| Compound | Symmetry | Case | Theory | Result |
|---|---|---|---|---|
| VNi | P2_1/m | +1.6% uniaxial strain along [010] | HSE12s | V/N 11.5 Å3/atom |
| WC-type OsB | - | - | MS2 | calculated band gap E_g 0.00 eV |
| PdPtSn2S8 | P-1 | - | TASK | calculated band gap E_g 0.86 eV |
| Li2SrCaBi2 | P-3m1 | - | TASK | average electron effective mass 0.42 m0 |